strontium copper germanide (SrCuGe) in I4_1md by r²SCAN → shear modulus of elasticity 35.2 GPa, modulus of elasticity 88.2 GPa, Poisson's ratio 0.25, volumetric mass density 5.41 g cm⁻³, bulk modulus 59.3 GPa, universal anisotropy factor AU 0.05
Bi6Ti3MoO18 in P1 by r²SCAN → me* 2.70 m₀
titanium tantalum germanide (TiTa2Ge6) in C222 by r²SCAN → dNN(Ge–Ge) 2.64 angstrom, Ti–Ge nearest-neighbor distance 2.65 angstrom, Ta–Ge nearest-neighbor distance 2.68 angstrom
C8H9NO9Zn in P-1 by r2SCAN+rVV10 → shear modulus of elasticity 13.1 GPa, modulus of elasticity 33.9 GPa, Poisson's ratio 0.30, volumetric mass density 2.13 g cm⁻³, bulk modulus 26.6 GPa, universal anisotropy factor AU 1.6
intermetallic VNi12Zn3 in P4/mmm by r²SCAN → dNN(Ni–Ni) 2.46 angstrom, V–Ni nearest-neighbor distance 2.46 angstrom, Ni–Zn nearest-neighbor distance 2.49 angstrom
calcium actinium niobium oxide (Ca2AcNbO6) in Pc by r²SCAN → mean Bader charge on calcium atoms 1.59 e, mean Bader charge on actinium atoms 2.27 e, mean Bader charge on niobium atoms 2.85 e, mean Bader charge on oxygen atoms -1.38 e
gallium tin oxide (Ga4SnO8) in C2/m by r²SCAN → me* along b 0.27 m₀, effective mass of electrons at an angle of 8° to the crystallographic c axis 0.28 m₀, electron effective mass m* along a direction tilted 8° from the reciprocal axis a* 0.31 m₀
radium calcium plutonium oxide (Ra2CaPuO6) in C2/m by r2SCAN+U → formation energy from the elements -3.08 eV atom⁻¹